Calculated properties

amorphous InGaZnO4 (cooled at 3 K/ps), O atom (bonded to 1 In, 1 Ga and 2 Zn; 2.47 Å from the defect) at interstitial H (charge -1; as a hydroxyl; nearest metals In at 2.5 Å, Zn at 2.6 Å, In at 2.6 Å, Ga at 2.8 Å and Zn at 2.8 Å) by r²SCAN (remark: not checked against measurements; a learned potential made the glass; it may ionize in a larger cell; metals trap two of the electrons, and in HSE06 such forms are almost never as stable as charge +1; without the cell's charged background, about 0.2 eV higher per unit of positive charge; with the core hole its sign may differ) → initial-state O 1s core-level binding energy shift relative to the O average in the defect-free film 0.53 eV, initial-state chemical shift of the O 1s XPS binding energy from the same atom's defect-free value 0.15 eV
amorphous Ga-Zn oxide (Ga:Zn = 1:1), O atom (bonded to 1 Ga and 2 Zn; 2.80 Å from the defect) at an O vacancy holding one H (charge +1; as H on metal; the missing O was bonded to 2 Ga and 2 Zn; nearest metals Zn at 1.6 Å, Zn at 1.9 Å, Ga at 3.1 Å, Zn at 3.1 Å and Ga at 3.2 Å) by r²SCAN (remark: not checked against measurements; a learned potential made the glass; includes a lasting rearrangement of the glass; without the cell's charged background, about 0.2 eV higher per unit of positive charge; with the core hole its sign may differ) → initial-state O 1s core-level binding energy shift relative to the O average in the defect-free film -0.41 eV, initial-state chemical shift of the O 1s XPS binding energy from the same atom's defect-free value -0.19 eV
a-In-Zn-O (cation ratio In:Zn = 1:3), O atom (bonded to 4 Zn; 3.17 Å from the defect) at an O vacancy (charge +2; the missing O was bonded to 1 In and 3 Zn; nearest metals In at 2.1 Å, Zn at 2.3 Å, Zn at 2.7 Å, Zn at 3.1 Å and Zn at 3.2 Å) by r²SCAN (remark: not checked against measurements; a learned potential made the glass; without the cell's charged background, about 0.2 eV higher per unit of positive charge; with the core hole its sign may differ) → initial-state O 1s core-level binding energy shift relative to the O average in the defect-free film 0.12 eV, initial-state chemical shift of the O 1s XPS binding energy from the same atom's defect-free value 0.01 eV
amorphous phase of In-Ga-Zn-O with 10:1:1 cation stoichiometry, O atom (neighbours Ga at 1.88 Å (which has 4 O), In at 2.05 Å (5 O), Zn at 2.18 Å (5 O), In at 2.22 Å (6 O)), pristine, quenched model 4 by r²SCAN (remark: not checked against measurements; a learned potential made the glass) → initial-state O 1s core-level binding energy shift relative to the O average in the defect-free film -0.12 eV
a-Ga-Zn-O (cation ratio Ga:Zn = 1:5), O atom (bonded to 3 Zn; 3.82 Å from the defect) at an O vacancy holding two H (charge 0; as two H on metals; the missing O was bonded to 2 Ga and 1 Zn; nearest metals Ga at 1.7 Å, Zn at 1.9 Å, Ga at 2.9 Å, Zn at 3.4 Å and Zn at 3.6 Å) by r²SCAN (remark: not checked against measurements; a learned potential made the glass; includes a lasting rearrangement of the glass; with the core hole its sign may differ) → initial-state O 1s core-level binding energy shift relative to the O average in the defect-free film -0.95 eV, initial-state chemical shift of the O 1s XPS binding energy from the same atom's defect-free value -0.59 eV
a-In-Ga-O (cation ratio In:Ga = 1:1), O atom (bonded to 2 In and 1 Ga; 3.17 Å from the defect) at an O vacancy (charge 0; the missing O was bonded to 3 In and 1 Ga; nearest metals Ga at 1.8 Å, In at 1.8 Å, In at 2.2 Å, In at 2.5 Å and Ga at 3.3 Å) by r²SCAN (remark: not checked against measurements; a learned potential made the glass; with the core hole its sign may differ) → initial-state O 1s core-level binding energy shift relative to the O average in the defect-free film 0.48 eV, initial-state chemical shift of the O 1s XPS binding energy from the same atom's defect-free value 0.10 eV
amorphous In-Ga-Zn oxide (In:Ga:Zn = 3:1:2), O atom (bonded to 3 In and 1 Ga; 2.75 Å from the defect) at an O vacancy (charge 0; the missing O was bonded to 3 In; nearest metals In at 1.8 Å, In at 1.8 Å, In at 2.1 Å, Ga at 3.6 Å and Zn at 3.7 Å) by r²SCAN (remark: not checked against measurements; a learned potential made the glass; with the core hole its sign may differ) → initial-state O 1s core-level binding energy shift relative to the O average in the defect-free film 0.54 eV, initial-state chemical shift of the O 1s XPS binding energy from the same atom's defect-free value 0.23 eV
amorphous phase of In-Ga-Zn-O with 2:2:1 cation stoichiometry, O atom (bonded to 4 In; 2.60 Å from the defect) at interstitial H (charge -1; as a hydroxyl; nearest metals Ga at 2.3 Å, In at 2.6 Å, In at 2.7 Å, Ga at 2.7 Å and In at 2.9 Å) by r²SCAN (remark: not checked against measurements; a learned potential made the glass; the structure isn't a minimum in HSE06; metals trap two of the electrons, and in HSE06 such forms are almost never as stable as charge +1; without the cell's charged background, about 0.2 eV higher per unit of positive charge; with the core hole its sign may differ) → initial-state O 1s core-level binding energy shift relative to the O average in the defect-free film -0.29 eV, initial-state chemical shift of the O 1s XPS binding energy from the same atom's defect-free value -0.05 eV
amorphous phase of In-Ga-Zn-O with 1:2:1 cation stoichiometry, O atom (bonded to 1 In, 1 Ga and 1 Zn; 3.89 Å from the defect) at an O vacancy holding one H (charge +1; as H on metal; the missing O was bonded to 1 In and 2 Ga; nearest metals Ga at 1.8 Å, In at 1.9 Å, Ga at 2.2 Å, Ga at 3.6 Å and Ga at 3.7 Å) by r²SCAN (remark: not checked against measurements; a learned potential made the glass; includes a lasting rearrangement of the glass; without the cell's charged background, about 0.2 eV higher per unit of positive charge; with the core hole its sign may differ) → initial-state O 1s core-level binding energy shift relative to the O average in the defect-free film -0.15 eV, initial-state chemical shift of the O 1s XPS binding energy from the same atom's defect-free value -0.09 eV
amorphous phase of In-Ga-Zn-O with 5:1:3 cation stoichiometry, O atom (bonded to 3 In and 1 Zn; 3.73 Å from the defect) at interstitial H (charge -1; as H on metal; nearest metals Zn at 1.7 Å, In at 1.7 Å, Zn at 2.5 Å, In at 3.1 Å and In at 3.3 Å) by r²SCAN (remark: not checked against measurements; a learned potential made the glass; usually not the lowest form at this charge; without the cell's charged background, about 0.2 eV higher per unit of positive charge; with the core hole its sign may differ) → initial-state O 1s core-level binding energy shift relative to the O average in the defect-free film -0.36 eV, initial-state chemical shift of the O 1s XPS binding energy from the same atom's defect-free value 0.01 eV
amorphous phase of In-Ga-Zn-O with 2:3:1 cation stoichiometry, O atom (bonded to 1 In and 2 Ga; 2.64 Å from the defect) at an O vacancy holding one H (charge -1; as H on metal; the missing O was bonded to 2 In and 1 Ga; nearest metals Ga at 1.8 Å, In at 2.2 Å, In at 2.2 Å, Ga at 3.4 Å and In at 3.5 Å) by r²SCAN (remark: not checked against measurements; a learned potential made the glass; it may ionize in a larger cell; metals trap two of the electrons, and in HSE06 such forms are almost never as stable as charge +1; includes a lasting rearrangement of the glass; without the cell's charged background, about 0.2 eV higher per unit of positive charge; with the core hole its sign may differ) → initial-state O 1s core-level binding energy shift relative to the O average in the defect-free film 0.43 eV, initial-state chemical shift of the O 1s XPS binding energy from the same atom's defect-free value 0.27 eV
amorphous phase of In-Ga-Zn-O with 2:1:2 cation stoichiometry, O atom (bonded to 3 In; 3.37 Å from the defect) at an O vacancy (charge 0; the missing O was bonded to 3 In and 1 Ga; nearest metals Ga at 1.8 Å, In at 2.0 Å, In at 2.4 Å, In at 2.5 Å and Ga at 3.5 Å) by r²SCAN (remark: not checked against measurements; a learned potential made the glass; with the core hole its sign may differ) → initial-state O 1s core-level binding energy shift relative to the O average in the defect-free film 0.07 eV, initial-state chemical shift of the O 1s XPS binding energy from the same atom's defect-free value 0.22 eV